formula  space group  method  result
Ge1 La1 Pt1  I4_1md, #109  r²SCAN  lowest plasma frequency of any direction 2.65 eV; highest plasma frequency of any direction 3.22 eV; root-mean-square Fermi velocity 3.76 10⁵ m/s; resistivity times mean free path 22.2 10⁻¹⁶ Ω m²; resistivity times mean free path, along the best axis 19.9 10⁻¹⁶ Ω m²; resistivity times mean free path, along the worst axis 28.9 10⁻¹⁶ Ω m²
Au1 In2  R-3m, #166  r²SCAN  lowest plasma frequency of any direction 4.13 eV; highest plasma frequency of any direction 4.58 eV; root-mean-square Fermi velocity 8.30 10⁵ m/s; resistivity times mean free path 23.9 10⁻¹⁶ Ω m²; resistivity times mean free path, along the best axis 20.5 10⁻¹⁶ Ω m²; resistivity times mean free path, along the worst axis 26.1 10⁻¹⁶ Ω m²
H2 Li2 Pd1  I4/mmm, #139  r²SCAN  lowest plasma frequency of any direction 0.92 eV; highest plasma frequency of any direction 3.95 eV; root-mean-square Fermi velocity 7.86 10⁵ m/s; resistivity times mean free path 37.5 10⁻¹⁶ Ω m²; resistivity times mean free path, along the best axis 25.7 10⁻¹⁶ Ω m²; resistivity times mean free path, along the worst axis 469.2 10⁻¹⁶ Ω m²
Al1 Ge2 La2  Amm2, #38  r²SCAN  lowest plasma frequency of any direction 1.84 eV; highest plasma frequency of any direction 2.77 eV; root-mean-square Fermi velocity 3.52 10⁵ m/s; resistivity times mean free path 35.5 10⁻¹⁶ Ω m²; resistivity times mean free path, along the best axis 26.1 10⁻¹⁶ Ω m²; resistivity times mean free path, along the worst axis 51.5 10⁻¹⁶ Ω m²
B2 Fe1 Rh5 Sc2  P4/mbm, #127  r²SCAN  lowest plasma frequency of any direction 1.80 eV; highest plasma frequency of any direction 3.62 eV; root-mean-square Fermi velocity 3.40 10⁵ m/s; resistivity times mean free path 30.2 10⁻¹⁶ Ω m²; resistivity times mean free path, along the best axis 16.0 10⁻¹⁶ Ω m²; resistivity times mean free path, along the worst axis 54.1 10⁻¹⁶ Ω m²
Bi2 Sc1 Te3 U3  P6_3/mcm, #193  r²SCAN+rVV10  lowest plasma frequency of any direction 0.86 eV; highest plasma frequency of any direction 2.65 eV; root-mean-square Fermi velocity 2.72 10⁵ m/s; resistivity times mean free path 68.1 10⁻¹⁶ Ω m²; resistivity times mean free path, along the best axis 34.7 10⁻¹⁶ Ω m²; resistivity times mean free path, along the worst axis 131.2 10⁻¹⁶ Ω m²
Be1 Fe3 Zr2  P6_3/mmc, #194  r²SCAN  lowest plasma frequency of any direction 1.59 eV; highest plasma frequency of any direction 1.63 eV; root-mean-square Fermi velocity 2.80 10⁵ m/s; resistivity times mean free path 57.5 10⁻¹⁶ Ω m²; resistivity times mean free path, along the best axis 53.3 10⁻¹⁶ Ω m²; resistivity times mean free path, along the worst axis 59.8 10⁻¹⁶ Ω m²
ZrRhSn  P-62m  r²SCAN  lowest plasma frequency of any direction 0.94 eV; highest plasma frequency of any direction 4.44 eV; root-mean-square Fermi velocity 4.92 10⁵ m/s; resistivity times mean free path 34.7 10⁻¹⁶ Ω m²; resistivity times mean free path, along the best axis 12.8 10⁻¹⁶ Ω m²; resistivity times mean free path, along the worst axis 234.9 10⁻¹⁶ Ω m²
Al8 Fe4 V1  I4/mmm, #139  r²SCAN  lowest plasma frequency of any direction 3.38 eV; highest plasma frequency of any direction 3.51 eV; root-mean-square Fermi velocity 4.15 10⁵ m/s; resistivity times mean free path 20.1 10⁻¹⁶ Ω m²; resistivity times mean free path, along the best axis 18.1 10⁻¹⁶ Ω m²; resistivity times mean free path, along the worst axis 21.2 10⁻¹⁶ Ω m²
Ga1 Mg1 Pd2  Fm-3m, #225  r²SCAN  lowest plasma frequency of any direction 7.80 eV; highest plasma frequency of any direction 7.80 eV; root-mean-square Fermi velocity 9.73 10⁵ m/s; resistivity times mean free path 8.0 10⁻¹⁶ Ω m²; resistivity times mean free path, along the best axis 8.0 10⁻¹⁶ Ω m²; resistivity times mean free path, along the worst axis 8.0 10⁻¹⁶ Ω m²
NbSiSe  P4/nmm  r²SCAN+rVV10  lowest plasma frequency of any direction 1.78 eV; highest plasma frequency of any direction 4.49 eV; root-mean-square Fermi velocity 5.23 10⁵ m/s; resistivity times mean free path 18.2 10⁻¹⁶ Ω m²; resistivity times mean free path, along the best axis 13.1 10⁻¹⁶ Ω m²; resistivity times mean free path, along the worst axis 82.8 10⁻¹⁶ Ω m²
V3C  I-4  r²SCAN  lowest plasma frequency of any direction 1.91 eV; highest plasma frequency of any direction 2.21 eV; root-mean-square Fermi velocity 1.58 10⁵ m/s; resistivity times mean free path 20.7 10⁻¹⁶ Ω m²; resistivity times mean free path, along the best axis 17.7 10⁻¹⁶ Ω m²; resistivity times mean free path, along the worst axis 22.6 10⁻¹⁶ Ω m²
ordered HfTe0.5S1.5  P3m1, #156  r²SCAN  lowest plasma frequency of any direction 0.02 eV; highest plasma frequency of any direction 2.36 eV; root-mean-square Fermi velocity 5.30 10⁵ m/s; resistivity times mean free path 84.4 10⁻¹⁶ Ω m²; resistivity times mean free path, along the best axis 56.3 10⁻¹⁶ Ω m²; spin polarisation of the current, negative for the minority spin 0.0 %
TiTaRe  I4mm  r²SCAN  lowest plasma frequency of any direction 3.67 eV; highest plasma frequency of any direction 5.68 eV; root-mean-square Fermi velocity 4.44 10⁵ m/s; resistivity times mean free path 8.8 10⁻¹⁶ Ω m²; resistivity times mean free path, along the best axis 7.2 10⁻¹⁶ Ω m²; resistivity times mean free path, along the worst axis 15.8 10⁻¹⁶ Ω m²
Ni3 S4 V1  C2/m, #12  r²SCAN  lowest plasma frequency of any direction 0.77 eV; highest plasma frequency of any direction 1.17 eV; root-mean-square Fermi velocity 1.58 10⁵ m/s; resistivity times mean free path 94.3 10⁻¹⁶ Ω m²; resistivity times mean free path, along the best axis 69.2 10⁻¹⁶ Ω m²; resistivity times mean free path, along the worst axis 130.5 10⁻¹⁶ Ω m²
S1 Se1 Te3 Zr3  R-3m, #166  r²SCAN+rVV10  lowest plasma frequency of any direction 0.33 eV; highest plasma frequency of any direction 2.74 eV; root-mean-square Fermi velocity 4.54 10⁵ m/s; resistivity times mean free path 48.2 10⁻¹⁶ Ω m²; resistivity times mean free path, along the best axis 32.5 10⁻¹⁶ Ω m²; spin polarisation of the current, negative for the minority spin 0.0 %
Hf1 Rh1 Sn1  F-43m, #216  r²SCAN  lowest plasma frequency of any direction 3.92 eV; highest plasma frequency of any direction 3.92 eV; root-mean-square Fermi velocity 3.26 10⁵ m/s; resistivity times mean free path 11.4 10⁻¹⁶ Ω m²; resistivity times mean free path, along the best axis 11.4 10⁻¹⁶ Ω m²; resistivity times mean free path, along the worst axis 11.4 10⁻¹⁶ Ω m²
Cs1 Ir2 P2  I4/mmm, #139  r²SCAN  lowest plasma frequency of any direction 1.39 eV; highest plasma frequency of any direction 4.07 eV; root-mean-square Fermi velocity 6.80 10⁵ m/s; resistivity times mean free path 28.7 10⁻¹⁶ Ω m²; resistivity times mean free path, along the best axis 20.3 10⁻¹⁶ Ω m²; resistivity times mean free path, along the worst axis 171.5 10⁻¹⁶ Ω m²
KCo4O8  I4/m  r²SCAN  lowest plasma frequency of any direction 0.21 eV; highest plasma frequency of any direction 0.78 eV; root-mean-square Fermi velocity 0.80 10⁵ m/s; resistivity times mean free path 193.8 10⁻¹⁶ Ω m²; resistivity times mean free path, along the best axis 79.6 10⁻¹⁶ Ω m²; resistivity times mean free path, along the worst axis 685.0 10⁻¹⁶ Ω m²
C1 Cl1 Th1  C2/m, #12  r²SCAN+rVV10  lowest plasma frequency of any direction 0.18 eV; highest plasma frequency of any direction 3.99 eV; root-mean-square Fermi velocity 4.47 10⁵ m/s; resistivity times mean free path 25.6 10⁻¹⁶ Ω m²; resistivity times mean free path, along the best axis 13.8 10⁻¹⁶ Ω m²; spin polarisation of the current, negative for the minority spin 0.0 %
Ni1 Ru1 Ta1 Te2  P2_1, #4  r²SCAN+rVV10  lowest plasma frequency of any direction 0.77 eV; highest plasma frequency of any direction 2.11 eV; root-mean-square Fermi velocity 1.76 10⁵ m/s; resistivity times mean free path 49.6 10⁻¹⁶ Ω m²; resistivity times mean free path, along the best axis 24.5 10⁻¹⁶ Ω m²; resistivity times mean free path, along the worst axis 113.8 10⁻¹⁶ Ω m²
Ge4 La3 Pt4  Immm, #71  r²SCAN  lowest plasma frequency of any direction 3.02 eV; highest plasma frequency of any direction 3.97 eV; root-mean-square Fermi velocity 4.21 10⁵ m/s; resistivity times mean free path 17.8 10⁻¹⁶ Ω m²; resistivity times mean free path, along the best axis 13.6 10⁻¹⁶ Ω m²; resistivity times mean free path, along the worst axis 26.3 10⁻¹⁶ Ω m²
Gd2 Ni1 Sb4  P-4m2, #115  r²SCAN+rVV10  lowest plasma frequency of any direction 1.43 eV; highest plasma frequency of any direction 4.28 eV; root-mean-square Fermi velocity 5.58 10⁵ m/s; resistivity times mean free path 22.2 10⁻¹⁶ Ω m²; resistivity times mean free path, along the best axis 15.8 10⁻¹⁶ Ω m²; resistivity times mean free path, along the worst axis 116.2 10⁻¹⁶ Ω m²